Within PBEsol, Co3Ni2Si10 (C2/m) is found to have a unit-cell parameter a of 6.533 Å, a unit cell dimension b of 3.768 Å and a lattice parameter c of 15.53 Å.
W substituting for Mo in orthorhombic MoN (molybdenum mononitride) (Amm2, no. 38) (under -3% of biaxial strain in the (10-10) plane, 6.25% W) was studied in PBEsol, where its unit-cell parameter a equals 2.741 Å, its unit cell dimension b equals 2.759 Å, its lattice parameter c equals 5.037 Å, its ⟨d<sub>NN</sub>⟩ (dopant site, 6-fold coordination) equals 2.116 Å and its ΔV<sub>atom</sub>/V<sub>atom</sub> equals 0.056 %.
Within PBE, trigonal MoSi<sub>2</sub>C<sub>3</sub> (P3m1, no. 156) is found to have a unit-cell parameter a of 3.110 Å and a lattice parameter c of 8.101 Å.
Within PBE, Ga substituting for In in tetragonal InH<sub>2</sub>F (P4/mmm, no. 123) (1 in 8) is found to have a unit-cell parameter a of 3.753 Å, a lattice parameter c of 4.303 Å, a ⟨d<sub>NN</sub>⟩ (dopant site, 4-fold coordination) of 1.773 Å and a ΔV<sub>atom</sub>/V<sub>atom</sub> of -2.851 %.